Computed values

copper(II) orthovanadate (#14) was studied in SOGGA11 (remark: not the ground state; doubtful: the moment doesn't fit the electron count, so bands are partly filled on this k-mesh), where its calculated widest gap near the Fermi level equals 1.010 eV and its calculated gap between filled and empty levels equals 0.000 eV. Experiment gives Cu3V2O8 (phase not stated) a band gap of 2.28 eV (hydrothermal synthesis with PVP).
The point defect Y$_{In}$ in Bi2Te3-type indium sesquitelluride (#166) (1 out of 14) was studied in r²SCAN+rVV10 (remark: doubtful: the cells may differ in a second way, such as a distortion that only some of them made, so their differences needn't come from the stated change), where its substitution energy equals -2.96 eV.
Within r2SCAN, the point defect Pd$_{i}^{×}$ in NaPdTl$_2$F$_6$ (#139) (30 atoms per supercell, pure elements as reference) is found to have a defect formation energy of 1.54 eV.
Within HSE06, MgCu$_2$Se$_2$ (#166) is found to have a volume of 18.3 Å³ per atom.